Simulation summary

| Crystal | Case | Theory | Remark | Average Bader charge on the cations of cation plane 1, counting inwards from the surface (mean of the two sides) [e] | Average Bader charge on the cations of cation plane 2, counting inwards from the surface (mean of the two sides) [e] | Average Bader charge on the cations of cation plane 3, counting inwards from the surface (mean of the two sides) [e] | Average Bader charge on the cations of cation plane 4, counting inwards from the surface (mean of the two sides) [e] |
|---|---|---|---|---|---|---|---|
| freestanding ZrO2 membrane with (100) faces and 7 cation layers, derived from the tetragonal P42/nmc polymorph | indexed on a 3.6 × 3.6 × 5.2 Å cell, bare | r2SCAN+rVV10 | not checked against measurements | 2.62 | 2.66 | 2.67 | 2.70 |